Calculated properties

With PBEsol with spin-orbit coupling, we obtain for an α-In2Se3-type monolayer of AlGaSeTe2 (Te-Al-Se-Ga-Te from the bottom) (the polar form is the one with its fourfold metal below, in the reversed form with its fourfold metal above, on the polar form's lattice) (remark: not checked against measurements; the polar form is unstable) a calculated band gap of 0.46 eV.
Calculations on a Ga atom (bonded to 4 O; 3.48 Å from the defect) at interstitial H (charge +1; as a hydroxyl; nearest metals Ga at 2.5 Å, Zn at 2.6 Å, Zn at 2.7 Å, Ga at 2.8 Å and Zn at 3.0 Å) in amorphous gallium-zinc oxide (1:2 Ga:Zn) with r2SCAN (remark: not checked against measurements; a learned potential made the glass; includes a lasting rearrangement of the glass; without the cell's charged background, about 0.2 eV higher per unit of positive charge; with the core hole its sign may differ) yield a ΔE_B(Ga 1s, initial state) with respect to the pristine-film Ga average of -0.17 eV and an initial-state contribution to the Ga 1s binding energy shift, referenced to the same atom with no defect present of 0.06 eV.
Calculations on an Y atom occupying a Si lattice site in zinc-blende SiGe (an ordered alloy, charge 0, spin 1/2, about Cs symmetry, nucleus: Ge with 3 Si at 2.37 to 2.39 Å and 1 Y at 2.82 Å, part of the defect and with the most spin) with DD-PBE0 on HSE06 geometries (remark: sensitive to the k-mesh; rough, as it's sensitive to the k-mesh; the isotropic part lacks core polarization) yield an isotropic hyperfine coupling A_iso of the ⁷³Ge nucleus of -82.4 MHz and a uniaxial part (A∥ − A_iso)/2 of the Ge-73 hyperfine tensor of -14.4 MHz.
Calculations on an ordered monolayer of the amine C6H7N (R-NH2 → RNH2*, R = phenyl) on bare (100) surface of ZrN (molecular coverage 3.18 nm⁻², 1 per periodic cell) with rev-vdW-DF2 (remark: this kind of calculation missed its lab check; such changes were mostly too negative) yield a Φ_coated − Φ_uncoated of -0.54 eV.
With r2SCAN with semicore states, we obtain for an O atom (bonded to 1 In and 2 Ga at 1.83 to 2.07 Å) in amorphous indium-gallium oxide (1:5 In:Ga) (sample 3, generated by quenching, no defect introduced) (remark: such values missed their lab check; a learned potential made the glass) a ¹⁷O C_Q of 6.00 MHz.
With HSE06, we obtain for a Sn atom occupying an Al lattice site in rhombohedral lanthanum aluminate [R-3c, No. 167] (μ_tot(q = 0) = 1 μB, μ_tot(q = -1) = 0 μB) (remark: one charge is never the lowest (negative U); from an extrapolated curve; such values missed their lab check) a relaxation energy in charge state -1, from the equilibrium geometry of charge state 0 of 1.39 eV and a Huang–Rhys factor on the q = -1 potential energy surface, starting from the q = 0 structure of 37.
Calculations on a B–Si defect pair (B_{Si}–Si_{N}) in β-silicon nitride [P63/m, No. 176] (N site surrounded by 3 Si atoms averaging 1.73 Å away, m_tot(q = -1) = 1 μB, m_tot(q = -2) = 0 μB, q = -2 not in its ground-state configuration) with DD-r2SCAN (remark: one charge is never the lowest (negative U); the same atoms are lower as another defect; such values missed their lab check) yield a photon energy of vertical emission on electron capture at charge -1, if radiative of 0.53 eV, a vertical defect-to-conduction-band transition energy, initial charge -2 of 2.00 eV, an E_em^vert (h⁺ capture, initial q = -2) of 4.95 eV and an E_abs for hole photoemission to the valence band from q = -1 (vertical) of 6.42 eV.
With PW6B95-D3(BJ)//ωB97X-D3(BJ), we obtain for the reaction of Ru(CH3O)F4 with CH3OH to form Ru(CH3O)2F3 and HF in the gas phase (remark: the same calculation in ωB97M-V missed its lab check on activation energies; spin-contaminated) an activation enthalpy at 298 K relative to the separated reactants on the doublet surface of -22.9 kJ/mol.
Calculations on the gas-phase protolysis Pt(CH3)2(cod) + CH3CH(CH3)OH → Pt(CH3CH(CH3)O)(CH3)(cod) + CH4 (cod: 1,5-cyclooctadiene) with ωB97X-D3(BJ) yield a ΔS_r(T = 298 K, P = 1 bar) of -50.0 J/(mol K) and a zero-point vibrational energy contribution to the heat of reaction of -1.9 kJ/mol.
Calculations on an Y atom occupying a Ti lattice site in rutile titanium dioxide (charge 0, spin 1/2, about C1 symmetry, nucleus: O with 2 Ti at 1.89 to 1.90 Å and 1 Y at 2.18 Å, 2.67 Å from the atom with the most spin) with PBEsol on HSE06 geometries yield a ¹⁷O isotropic hyperfine coupling constant of -2.84 MHz, a ¹⁷O dipolar hyperfine coupling T (A∥ = a_iso + 2T) of -6.16 MHz, an oxygen-17 quadrupole coupling constant (QCC) of -1.05 MHz and a Voronoi spin population of the atom of 0.038 electrons.
Calculations on Ni on Zr's site in monoclinic ZrO2 [P21/c] (net spin 1 μB at charge +1 and 2 μB at charge 0) with HSE06 (remark: the same atoms are lower as another defect; the host itself traps this carrier about as well) yield a (+/0) charge transition level above the VBM of 0.69 eV and a (+/0) charge transition level below the CBM of 4.60 eV.
Calculations on Cr at the [1-100](11-21) STGB in hcp Ru (tilt axis [1-100], boundary plane (11-21)) (one solute per 0.84 nm² of boundary area) with r2SCAN (remark: not checked against measurements; the host has moments that may be an artifact) yield a surface binding energy of the solute relative to a substitutional site in bulk Ru, negative for binding, at the most stable site on either fracture surface of -0.69 eV.
With PBEsol on HSE06 geometries, we obtain for a Nb–H defect pair (Nb_{Hf}–H_{i}) in monoclinic hafnium oxide [P21/c, No. 14] (charge -1, spin 1/2, about C1 symmetry, nucleus: Nb with 1 H at 1.76 Å and 7 O at 2.08 to 2.32 Å, part of the defect and with the most spin) (remark: transition-metal guests' couplings missed their lab check; much of the isotropic part may be the PAW potential's error; the PAW potential put a test molecule's isotropic part far off; the orbital term is left out, and may be large) a ⁹³Nb isotropic hyperfine coupling constant of -184 MHz.
With DD-RSH-CAM, we obtain for a Si atom occupying a P lattice site in GaAl3P4 [P-43m, No. 215] (atomically ordered alloy) (remark: this method missed its lab check) a (+/0) charge transition level above the VBM of 0.31 eV, a (+/0) charge transition level below the CBM of 2.15 eV, a (0/−) charge transition level above the VBM of 0.74 eV and a (0/−) charge transition level below the CBM of 1.72 eV.
With HSE06, we obtain for N_O with added H near the a-HfO2/a-In2O3 interface (2.3 Å deep in a-In2O3, measured from interface 1) (remark: one site in one model; the passivant doesn't stay bonded at the defect; its depth differs with its charge; not checked against measurements) a H binding energy at fixed charge state q = 0 (free-atom reference, positive = bound) of 4.62 eV.
Calculations on thermal ALD of Co on Co(0001) from Co(Me-amd)2, then O2, then CH3OH (doses: 10 Pa for 2 s then 100 Pa for 10 s then 100 Pa for 10 s, with 5 s purges, Me-amd: N,N'-dimethylacetamidinate) with a mean-field microkinetic model on optB88-vdW//rev-vdW-DF2 (worse than guessing on published processes) (remark: this model missed its lab check; the model has no sink for the precursor's carbon, so any that stays limits growth; saturation is unsure, as dense layers rebuild the surface) yield a lower limit of the ALD temperature window (scanned from 50 to 400 °C) of 300 °C.
With r2SCAN, we obtain for vanadium (V, which isn't a vacancy) on Si's site next to a vacancy of C in 4H-SiC [P63mc] (on the hexagonal site of C and the hexagonal site of Si, net spin 1 μB at charge +2 and 2 μB at charge +1, in a metastable form at charge +2) (remark: one charge would lose its carrier to a band; such values missed their lab check) a relaxation energy in charge state +2, from the equilibrium geometry of charge state +1 of 0.30 eV, a Huang–Rhys factor on the q = +2 potential energy surface, starting from the q = +1 structure of 5.6, a 1D effective phonon energy ħΩ, charge +2, +2/+1 CCD of 44 meV, a relaxation energy in charge state +1, from the equilibrium geometry of charge state +2 of 0.33 eV, a Huang–Rhys factor on the q = +1 potential energy surface, starting from the q = +2 structure of 6.0 and a 1D effective phonon energy ħΩ, charge +1, +2/+1 CCD of 45 meV.
Calculations on an O atom (bonded to 1 In, 1 Ga and 1 Zn at 1.84 to 2.08 Å) in amorphous In-Ga-Zn-O (In:Ga:Zn = 2:3:1) (sample 4, generated by quenching, no defect introduced) with r2SCAN with semicore states (remark: such values missed their lab check; a learned potential made the glass) yield a ¹⁷O C_Q of 3.77 MHz.
Calculations on an O atom (bonded to 3 Ga; 3.13 Å from the defect) at an O vacancy holding two H (charge 0; as two H on metals; the missing O was bonded to 3 Ga; nearest metals Ga at 1.6 Å, Ga at 2.0 Å, Ga at 2.1 Å, Ga at 3.0 Å and Ga at 3.6 Å) in amorphous Ga2O3 with r2SCAN (remark: not checked against measurements; a learned potential made the glass; with the core hole its sign may differ) yield a ΔE_B(O 1s, initial state) with respect to the pristine-film O average of 0.22 eV and an initial-state contribution to the O 1s binding energy shift, referenced to the same atom with no defect present of 0.04 eV.
With r2SCAN+rVV10, we obtain for the band of the antisymmetric Si-O stretch of O bonded to two Si (mixed with the Si-O stretch of OH bonded to Si; bend of OH bonded to Si; the lower in wavenumber of 2 such; 2 modes per cell) at the reacting site after the step O-H* + O-Si(nPr)Cl2* → (O)2Si(nPr)Cl* + HCl (earlier: Si(nPr)Cl3 binds at O-H and loses Cl as HCl) on a-SiO2 (4.1 OH/nm²) (slab model with a cell area of 1.5 nm²) (remark: such values missed their lab check in r2SCAN+rVV10; one small patch, and a learned potential made the glass; the product may have lower forms) an intensity-weighted average harmonic wavenumber of 951 1/cm and a harmonic band position after H → D exchange of 899 1/cm.
Calculations on Mg in place of Cu at a Σ5 symmetric tilt grain boundary in FCC Cu (boundary plane (310), tilt axis [001]) (uniaxial tensile strain along the GB normal at 0 K with fixed transverse dimensions, one magnesium atom per 0.20 nm² of GB, bicrystal of 40 sites, 3.6 Å wide at its narrowest, 12 Å between GBs, strain measured from the undoped bicrystal's length) with r2SCAN (remark: not fully relaxed) yield a largest interstitial hole radius at 27% strain, measured to the nearest atom centre of 3.3 Å and a maximum lateral displacement between neighbouring atoms at 27% strain of 3.2 Å.
With optB88-vdW//rev-vdW-DF2, we obtain for the surface reaction Si2H6* → SiH3SiH2* + H* over Mo(110) in the presence of 2.3 adsorbed acac groups per nm² (1.75 nm² cell, acac: acetylacetonate) (remark: the same calculation in rev-vdW-DF2 missed its lab check on clean surfaces' barriers; the layer has a lower arrangement that the search missed; further bonds break past the saddle) an apparent activation energy relative to the gas-phase reactant of -1.31 eV.
Calculations on one impact of a neutral 35 eV Ar atom on bare MgO(100) (incident along the normal, aimed at a point 0.1 Å from the highest atom, which is O, on a line that passes 0.09 Å from O at the top and 0.10 Å from Mg 2.1 Å below the top, slab at 0 K, depths below the host's highest atom, negative above it) with r2SCAN molecular dynamics (remark: the total energy wasn't well conserved; one trajectory, not a mean) yield a potential energy gain after 198.4 fs of 11.62 eV.
Calculations on Si-site P complexed with H in the vicinity of the Si(001)–HfSiO4 interface (3.2 Å deep in Si, interface 1, top HfSiO4/Si(001) interface) with r2SCAN (remark: one site in one model; its depth differs with its charge; not checked against measurements) yield a H binding energy at fixed charge state q = +1 (free-atom reference, positive = bound) of 1.04 eV and an E_b vs. free H atom (E_F = E_V of Si, positive if bound) of 2.14 eV.
With rev-vdW-DF2, we obtain for Si(CH3)2* on Al/Cu-terminated θ-CuAl2(101) (remark: this method missed its lab check) a ΔE_f (vs. CH4(g), SiH4(g), H2(g)) of 0.26 eV.
Calculations on an O atom (bonded to 3 In; 3.08 Å from the defect) at an O vacancy holding two H (charge 0; as two H on metals; the missing O was bonded to 2 In and 1 Ga; nearest metals Ga at 1.7 Å, In at 2.2 Å, In at 2.2 Å, In at 3.6 Å and Ga at 3.7 Å) in amorphous In-Ga oxide (In:Ga = 1:1) with r2SCAN (remark: such values missed their lab check; a learned potential made the glass) yield a ¹⁷O C_Q of 5.86 MHz and an EFG asymmetry parameter η of 0.34.
Calculations on an O atom (bonded to 3 In and 1 Zn; 3.05 Å from the defect) at an O vacancy (charge +2; the missing O was bonded to 2 In and 1 Ga; nearest metals Ga at 2.1 Å, In at 2.4 Å, In at 2.4 Å, Zn at 2.9 Å and In at 3.5 Å) in amorphous In-Ga-Zn-O (In:Ga:Zn = 10:1:1) with r2SCAN (remark: such values missed their lab check; a learned potential made the glass) yield a ¹⁷O C_Q of 4.06 MHz and an EFG asymmetry parameter η of 0.16.
Calculations on a C atom (in C2H5; bonded to 2 H and C, and to 3 Ni of the surface) of the adsorbed product of the step ZnEt2 → ZnEt* + Et* on bare Ni(111) slab (at a coverage of 1.20/nm²) with r2SCAN on r2SCAN+rVV10 geometries (remark: the product may have lower forms) yield a C Bader charge (ground state) of -0.34 e, a Q_Bader of C (final state, incl. core-hole charge) of -1.12 e and an adsorbate's uptake of Bader electrons in response to core ionisation (overstates the charge transfer) of 0.73.
Calculations on Mo randomly substituted for Ir in iridium (Ir) [Fm-3m, No. 225] (defect-to-lattice-site ratio 12.0:100) with PBEsol yield a root-mean-square displacement of atoms from their ideal lattice positions of 0.03 Å and a largest principal strain against the perfect crystal at equal volume, in any cell, uncertain by up to 2 points of 0.1 %.
Calculations on Ge on Zn's site in ZnTe [F-43m] (in its lowest form at each charge) with DD-r2SCAN (remark: not checked against measurements) yield a one third of the trace of the isotropic elastic dipole tensor, Tr(P)/3, in the +1 charge state with the Fermi energy at the valence-band edge (positive if the defect expands the lattice) of 4.6 eV.
With B3LYP-D4/C-PCM with 12 explicit outer waters, we obtain for [Ca(SO4)(OH)(H2O)5]⁻ in aqueous solution (pentagonal bipyramidal, singlet, ligand bound by 1 sulfuryl O; ligand, in any protonation state: sulfate) a mean d(Ca–Osulfuryl) of 2.404 Å, a mean bond length ⟨Ca–OH⟩ of 2.328 Å, a Ca–water bond distance (avg.) of 2.471 Å, a number of solute–outer water hydrogen bonds with the solute as donor of 7 and a hydrogen-bond number N_HB (donor: outer waters, acceptor: solute) of 7.
Calculations on hexagonal 2H-WSe2 (P63/mmc) with Se sites 2.08% occupied by Cl (6.7×10²⁰ dopants/cm³) (layered bulk crystal, periodic neutral dopants, pristine r2SCAN+rVV10 cell, no SOC) with HSE06 on r2SCAN+rVV10 geometries (remark: this method missed its lab check; the sampled k-points may miss some valleys) yield an electron optical effective mass of 0.567 m₀ and an unscreened Drude plasma energy of 1.28 eV.